Simulation summary

We ran r2SCAN+rVV10 on the band of the bend of OH bonded to Si (the higher in wavenumber of 2 such; one mode per cell) at the reacting site after the step O-H* + Hf(MeCp)2Me(OMe) → O-Hf(MeCp)Me(OMe)* + MeCpH on Q³ α-cristobalite SiO2(101) surface (4.9 SiOH nm⁻²) (slab model with a cell area of 1.6 nm²) (remark: the product may have lower forms) and found that its assigned motion's contribution to the vibrational band is 75 %.